WC predicts that BaAg2Zn2(100) surface (space group I4/mmm) (7.1 Å film) has a surface energy of 0.94 J/m2.
DFT-PBEsol gives AuInBi (space group P63mc) a volume of 26.0 Å³/atom.
PET-MAD-S 1.6+D3(BJ) (machine-learned potential) gives the (110) surface of TaIrZn2 (space group F-43m) (10.9 Å film) a surface energy of 2.13 J/m2.
DFT-r2SCAN gives a neutral Cu antisite on the Pd site (CuPd) (site 3 of 3) in CaPd6Cu6 (space group C2/m) (26-atom cell) a density of states within about 0.4 eV of the Fermi level of 0.324 states/eV per atom.